Computed values

crystal, system, theory, remark, length of the shortest nitrogen–titanium bond [angstrom], length of the longest nitrogen–titanium bond [angstrom], length of the N-Si bond to the adsorbed species [angstrom]
clean TiN(100), "surface N atom (bonded to 5 Ti, and to Si of the adsorbate; 0.2 Å above the adsorbate-free surface's top heavy atom) beside the adsorbed product of the step SiH2(NHtBu)2 → SiH2(NHtBu)* + NHtBu*, coverage 0.86 per nm²", r2SCAN+rVV10, the program warned about the relaxation's electronic state; the product may have lower forms, 2.23, 2.31, 1.71